monoclinic HfO2 (P21/c), N on O's site next to N on O's site, on the O site with 3 Hf neighbours at a mean 2.08 Å and the O site with 3 Hf neighbours at a mean 2.08 Å, net spin 1 μB at charge +1 and 0 μB at charge 0 / HISS (remark: it has rearranged away from the named sites; one charge is never the lowest (negative U); this method missed its lab check) / (1+/0) CTL above the VBM 3.63 eV / (1+/0) CTL below the CBM 2.94 eV
c-silicon, Se-Au pair (Se$_{Si}$–Au$_{Si}$), charge-state-specific ground-state geometry / DD-r2SCAN (remark: the spin is unsure) / (1+/0) CTL above the VBM 0.51 eV / pressure coefficient of the energy separation from the VBM up to the (+1/0) level -4 meV/GPa / pressure coefficient of the depth of the (+1/0) charge transition level below the conduction band edge -13 meV/GPa
alpha-gallium nitride, vacancy-Fe pair (v$_{N}$–Fe$_{Ga}$), charge-state-specific ground-state geometry / DD-r2SCAN (remark: not checked against measurements) / (0/1−) CTL above the VBM 2.82 eV / pressure coefficient of the energy separation from the VBM up to the (0/-1) level -16 meV/GPa / pressure coefficient of the depth of the (0/-1) charge transition level below the conduction band edge 53 meV/GPa
θ-alumina (C2/m, No. 12), vacancy-Hf pair (v$_{Al}$–Hf$_{Al}$), charge-state-specific ground-state geometry / DD-r2SCAN (remark: the spin is unsure; its two charges lie on unlike sites or axes; not checked against measurements) / (0/1−) CTL above the VBM 2.53 eV / pressure coefficient of the energy separation from the VBM up to the (0/-1) level 5 meV/GPa / pressure coefficient of the depth of the (0/-1) charge transition level below the conduction band edge 40 meV/GPa